Simulation summary

WC run on Co1 Cu8 Ti7 (space group Pmm2, no. 25) (remark: doubtful: it includes the strain energy of another functional's geometry) finished: ΔE_f = -0.1 eV per atom
r²SCAN run on Ca3 Ge1 Si1 Sr1 (space group Pmc2₁, no. 26) finished: mass per unit volume = 2.929 g cm⁻³, average nearest-neighbor distance = 3.059 Å